Simulation summary

compound	space group	case	method	remark	result	measured
CaCO₃	Ama2	under an applied pressure of 10 GPa	HSE06@PBE	-	theoretical bandgap 6.4 eV	-
CuPtMn	P3m1	-	GGA-PBEsol	not the ground state	theoretical bandgap 0.0 eV	-
ZnMg₂O₃	P-3m1	-0.8% strain applied along the [1-100] axis	GGA-PBE	-	theoretical bandgap 2.9 eV	-
Pt₄LuP₂	P4₂/mnm	-	LDA	-	DOS near E_F (about ±0.4 eV) 0.337 states/eV per atom	-
Zr₂PbSrO₆	I-42m	-	GGA-PBEsol	-	a 5.753 angstrom; unit-cell parameter c 8.347 angstrom; density 6.892 g cm⁻³; mean nearest-neighbour distance 2.191 angstrom; smallest first-neighbour distance of strontium 2.579 angstrom; maximum first-shell bond length around strontium 2.877 angstrom	-
InAs	-	(111) biaxial strain, ε_∥ = +2.4%, ε_⊥ = 0	B3PW91	doubtful: the step to a band edge, which was taken from another method's bands, may not hold here	theoretical E_g (direct) 0.471 eV	unstrained InAs (F-43m): band gap = 0.35 eV (bulk)
B3 AlP	-	-	PET-OMAD-S (machine-learned potential)	-	formation enthalpy -0.6 eV per atom	formation enthalpy = -166.5 kJ/mol (single crystal, 298 K)
VFeLiO₄	Cmcm	-	PBE+U	-	magnetic moment per atom 0.0 μB per atom	-